First-principles data

Task: estimate the DFT-PBE result for a (101) slab of Ni₂B in I4/mcm (film thickness 6.4 Å).
Answer: DOS within ~0.2 eV of EF 0.658 states/eV per atom

Q: What does DFT-PBEsol give for a (100) surface slab of TiIrO₄ (~10 Å thick ({110} of the parent tetragonal lattice), outermost O replaced by S)?
A: The DOS within ~0.2 eV of EF is 0.593 states/eV per atom.

Q: What does DFT-PBEsol give for TiSi in Cmmm?
A: The DOS within ~0.2 eV of EF is 0.573 states/eV per atom and the Fermi velocity averaged over the Fermi surface is 4.647 10⁵ m/s.

Q: What does DFT-PBE give for the (010) surface of HfTaSi in Ima2 (9.5 Å film)?
A: The DOS within ~0.2 eV of EF is 0.835 states/eV per atom.